Computed values

HSE06 on r2SCAN geometries gives the recoil ejection of F from the surface of reconstructed F-terminated a-HfO2 surface (kick along the outward normal to the F atom, which has 1 F-Hf bond to the surface and is outermost, 1.19 nm² cell at 0 K) (remark: not checked against measurements; a learned potential made the glass) a frozen-geometry removal energy E_rem of neutral F of 7.12 eV. HISS gives oxygen vacancy near the a-La2O3/a-SiO2 interface (2.9 Å into the amorphous La2O3 from interface 2, at a site bonded to 4 La) (remark: one site in one model; shallow levels aren't counted; includes a wider rearrangement of the stack; the carrier is trapped on other atoms nearby; a lower structure may be missing) a lowest-formation-energy charge state with the Fermi level at the valence band edge of amorphous La2O3 of 2 e and a stable charge q with the Fermi energy at the amorphous La2O3 conduction-band edge of 0.00 e. PBE0-D3(BJ)/SMD//B3LYP-D4 with no outer waters gives the binding of C3H2O4²⁻ to [Cr(C3H2O4)(H2O)4]⁺ in water to give [Cr(C3H2O4)2(H2O)2]⁻ and 2 H2O (ligand, in any protonation state: malonate) (remark: the same calculation in ωB97M-V/SMD missed its lab check; the method's mean absolute error on like measurements is 10.0 log units) a common logarithm of the equilibrium binding constant at 25 °C of 20.6. DFT-HSE06 gives an Al atom occupying a Si lattice site next to an Al atom occupying a Si lattice site (AlSi–AlSi) in 4H-silicon carbide (space group P63mc, hexagonal) (4H polytype, charge -1, spin 1/2, on the hexagonal site of Si and the hexagonal site of Si, about Cs symmetry, nucleus: C with 3 Si at 1.85 to 1.87 Å and 1 Al at 2.01 Å, 3.14 Å from the atom with the most spin, mean of 2 alike) a ¹³C hyperfine A-tensor eigenvalue closest to zero of 2.10 MHz, a ¹³C hyperfine tensor eigenvalue with the second-largest absolute value of 2.19 MHz, a largest-magnitude principal value of the ¹³C hyperfine tensor of 51.2 MHz and a core spin-polarisation contribution to the ¹³C Fermi contact term of -18.8 MHz. RPBE//rev-vdW-DF2 gives the reaction Ru(dmbd)(CO)3* → Ru(dmbd)(CO)2* + CO* on Al-terminated RuAl(100) precovered with 1.9 CH3CH(CH2)CH3 per nm² (1.61 nm² cell, dmbd: 2,3-dimethylbutadiene) (remark: the saddle has no imaginary mode on a rigid slab) an ETS(covered) − ETS(clean), both relative to the gas phase of 0.06 eV. RPBE on r2SCAN geometries predicts that Zn substituting for Ru in amorphous Ru46W28N26 (mean over sites) (remark: not checked against measurements; a learned potential made the glass; only 2 sites gave a value) has a substitution energy relative to bulk Zn and bulk Ru of 0.12 eV. DFT-r2SCAN gives interstitial F in alpha-Ga2O3 (space group R-3c) (charge -1) a smallest eigenvalue of the on-site force-constant matrix of F of 9.4 eV/Å², an on-site IFC of F (intermediate axis) of 9.4 eV/Å² and a largest eigenvalue of the on-site force-constant matrix of F of 26.1 eV/Å². DD-PBE0 on HSE06 geometries gives a Hf atom occupying a Si lattice site next to a Cu interstitial defect (Hf_Si–Cu_i) in alpha-quartz silica (charge +2, spin 1/2, about C1 symmetry, nucleus: O with 2 Si at 1.65 to 1.66 Å and 1 Cu at 2.24 Å, 2.24 Å from the atom with the most spin) a ¹⁷O A_iso of -17.5 MHz, a uniaxial hyperfine constant b of the oxygen-17 nucleus (A∥ = a + 2b) of -4.56 MHz and a Voronoi spin population of the atom of 0.020 electrons. r2SCAN molecular dynamics gives the recoil ejection of Sb from the surface of bare GaSb(110) slab (kick along the outward normal to the Sb atom, which has 3 Sb-Ga bonds to the surface and is outermost, 1.58 nm² cell at 0 K) (remark: not checked against measurements) an outward kinetic energy of the emitted antimony atom far from the surface, estimated for a recoil of 7.927 eV of 0.56 eV, an outward kinetic energy of the emitted antimony atom far from the surface, estimated for a recoil of 8.382 eV of 1.35 eV and an outward kinetic energy of the emitted antimony atom far from the surface, estimated for a recoil of 9.371 eV of 2.78 eV. RPBE//rev-vdW-DF2 gives the reaction Al(CH3CH(CH2)CH3)2(MeCp)* → Al(CH3CH(CH2)CH3)(MeCp)* + CH3CH(CH2)CH3* on Al-terminated D023-ZrAl3(110) (remark: the reactant is unbound in this method, so this means little) an activation barrier relative to the adsorbed reactant of 0.09 eV. rev-vdW-DF2 predicts that incoming Al atom adsorbed on Rh(111) with 11.9 Al per nm² already on the surface (1.01 nm² cell) (remark: the surface itself rearranges; the layer rearranges into a higher form than its reference, and a lower one may exist; the search may have missed a lower arrangement of the layer) has a shortest interfacial Al–Rh bond, adsorbate Al to surface Rh of 2.48 Å and a shortest adsorbate-surface Al-Al bond length of 2.70 Å. r2SCAN+rVV10//rev-vdW-DF2 predicts that SiH3Cl on the Si-terminated IrSi(011) surface (axes b < a < c) with a precoverage of 5.1 F per nm² (1.57 nm² cell) (remark: the same calculation in rev-vdW-DF2 missed its lab check on clean surfaces; it may split as it lands) has an adsorption energy (negative values indicate binding) of -0.68 eV. DFT-HSE06 gives a Zn atom occupying an Y lattice site (ZnY) in bixbyite yttrium oxide (charge 0, spin 1/2, on the Y site with 6 O at a mean 2.28 Å, about C1 symmetry, nucleus: O with 3 Y at 2.26 to 2.37 Å, with the most spin) (remark: a lower, rearranged state exists) a ¹⁷O A_iso of -41.9 MHz, a uniaxial hyperfine constant b of the oxygen-17 nucleus (A∥ = a + 2b) of -122 MHz, a ¹⁷O quadrupole coupling constant of -14.9 MHz, an asymmetry of the EFG tensor of 0.06, a Voronoi spin population of the atom of 0.835 electrons and a s-orbital spin population in the atom's PAW sphere of 0.011 electrons. DFT-r2SCAN gives a vacancy on an O site with N incorporated, near the interface of SiO2 on Si(001) (structure model 3) (1.8 Å into the amorphous SiO2 from interface 1) (remark: one site in one model; includes a wider rearrangement of the stack; the defect moves or rebonds away from this site; its depth differs with its charge; not checked against measurements) a binding energy of N relative to a free N atom (positive if bound), charge state 0 before and after binding of 6.59 eV, a BE relative to gas-phase atomic N (EF = (EC + EV)/2 of Si, positive = favorable binding) of 6.59 eV and a BE relative to gas-phase atomic N (EC − EF = 0 in Si, positive = favorable binding) of 6.59 eV. PBE0-D3(BJ)/SMD//B3LYP-D4 predicts that the aqueous cleavage of the Si-N bond of Si(NHSiH3)(NH2)2-NHSiH3 (a cluster model of silicon nitride) by OH⁻ with N(CH3)4⁺ (3 further explicit waters, etchant at 1 mol/L, its parts already together, associative path) (remark: this method missed its lab check) has a Gibbs energy ΔG of the post-reactive complex relative to the reactants at infinite separation (25 °C) of -28.2 kJ mol⁻¹. HISS gives an Ge-for-Ga substitution at a Ga dangling bond with three N back-bonds near the interface of SiO2 on polar GaN surfaces (0.6 Å into the GaN from interface 1, the Ga face, (0001), of GaN against SiO2) (remark: one site in one model; shallow levels aren't counted; the defect moves or rebonds away from this site; the carrier is trapped on other atoms nearby) a thermodynamically stable charge state for EF at the GaN valence band maximum of 2 e and a thermodynamically stable charge state at EF = E_CBM in GaN of -1 e.